Calculated properties

compound; space group; case; functional; remark; result
sodium selenate; Cmcm, #63; +1.5% uniaxial strain along [010]; DFT (PBEsol); -; "mh* (harmonic average over directions) 3.253 m0; E(ε) − E(0) 0.471 meV per atom; axial stress under uniaxial loading (tensile positive) 0.918 GPa"
K3AuGe4; Pmmn; -; r2SCAN meta-GGA; -; mh* (harmonic average over directions) 0.493 m0
α-strontium metasilicate; -; +2.4% uniaxial strain along [010], other dimensions held; r2SCAN meta-GGA; doubtful; mh* (harmonic average over directions) 4.711 m0
Li6PO5Cl; F-43m, #216; -; r2SCAN meta-GGA; doubtful; mh* (harmonic average over directions) 3.382 m0
LiBa4Nb3O12; Im-3m; -; r2SCAN meta-GGA; doubtful; mh* (harmonic average over directions) 1.674 m0
In4ZnMgSe8; R3m, #160; -; r2SCAN meta-GGA; doubtful; mh* (harmonic average over directions) 0.691 m0
CdPb3Se2Te2; R-3m, #166; +0.75% biaxial strain in the (11-20) plane; DFT (PBEsol); -; "mh* (harmonic average over directions) 0.409 m0; E(ε) − E(0) 0.663 meV per atom; average in-plane stress (tensile positive) 0.522 GPa"
Ga3Al3P4As2; P3m1; -; r2SCAN meta-GGA; -; "mh* (harmonic average over directions) 0.281 m0; VRH shear modulus G 51.59 GPa; Hill-averaged Young's modulus 128.4 GPa; C11 161.4 GPa; C12 49.40 GPa"